Calculated properties

With HSE06+D3, we obtain for Al4S4TeSe in Cm a V/N of 23.0 A^3/atom.